clean CoSi<sub>2</sub>(111) with the surface stacking sequence Si/Co/Si, Cl atom (bonded to Ti; Cl-Ti 2.24 Å) of intact adsorbed TiCl4, adsorbed at an areal density of 0.91/nm² / RPBE ΔSCF on r2SCAN+rVV10 geometries (remark: its lab check passed, but had no case like this; at best metastable, as a reacted form is lower) / binding energy E<sub>b</sub> of the chlorine 2p3/2 level with respect to the Fermi energy after calibration to one experimental line: 197.91 eV
adsorbate-free β-Si<sub>3</sub>N<sub>4</sub>(0001), Cl atom (bonded to Si of the surface) of reacted SiMe3Cl (split into C3H8Si (on N and Si), H (on N) and Cl (on Si)), adsorbed at an areal density of 0.67/nm² / r2SCAN ΔSCF on r2SCAN+rVV10 geometries (remark: its lab check passed, but had no case like this; the surface is metastable, as it has a lower form; other products may be lower) / Cl 2p3/2 core ionization energy (relative to the vacuum level of the surface with no adsorbate, calibrated using one experimental peak): 204.77 eV